| formula | symmetry | system | functional | remark | defect formation enthalpy ΔH_f [eV] |
|---|---|---|---|---|---|
| Al11PdLa | #2 | neutral Al-site vacancy (next to 9 Al, 2 La and 1 Pd), relative to the pure elements, supercell of 26 atoms | MACE-MPA-0 (machine-learned potential) | - | 0.44 |
| CuZr4C2N | #166 | neutral Cu-on-N antisite, relative to the pure elements, supercell of 32 atoms | BEEF-vdW | doubtful: it includes the strain energy of another functional's geometry | 5.18 |